With DFT (r2SCAN), we obtain for Mo3Ti (space group P2_1/m) a titanium 3d density of states at the Fermi energy per eV per titanium atom of 0.58 and a molybdenum 4d density of states at the Fermi energy per eV per molybdenum atom of 0.43.
With DFT (r2SCAN), we obtain for LaIrSi (space group P213) a small-sphere absorption in water over the 400–700 nm range of 15 μm²/μm³ and a small-sphere absorption in water over the 700–1350 nm range of 4.3 μm²/μm³.
With r2SCAN+rVV10 shifted to the HSE06 gap, we obtain for C6H18FeHgN4Sb2Se5 (space group P-1) a refractive index at 589 nm at 62° to the c axis of 2.37, a refractive index at 589 nm at 28° to the c axis of 2.41 and a refractive index for 589 nm light polarised at an angle of 41° to the a-axis of 2.75.
With r2SCAN+rVV10, we obtain for CuS2BrO8 (space group C2/m) a volume per atom of 14.8 Å³ per atom.